Simulation summary

c-silicon, nearest-neighbor N$_{\mathrm{Si}}$–Va$_{\mathrm{Si}}$ pair, charge 0, spin 1/2, about Cs symmetry, nucleus: Si with 4 Si at 2.34 to 2.38 Å, 5.9 Å from the atom with the most spin, mean of 2 alike; r2SCAN on HSE06 geometries (remark: the isotropic part lacks core polarization); isotropic ²⁹Si hyperfine coupling a -22.4 MHz; axial ²⁹Si hyperfine coupling b (A∥ = a + 2b) -3.70 MHz